Calculated properties

formula, space group, functional, remark, Ti4NiZn–V4NiZn mixing energy (P4/mmm endmembers as reference) [meV/atom]
Ti3VNiZn, Imm2, BEEF-vdW, doubtful: the cell and its end members may not have kept one structure, 46.32
TiV3NiZn, "I4/mmm, #139", DFT (r2SCAN), doubtful: the cell and its end members may not have kept one structure, 57.52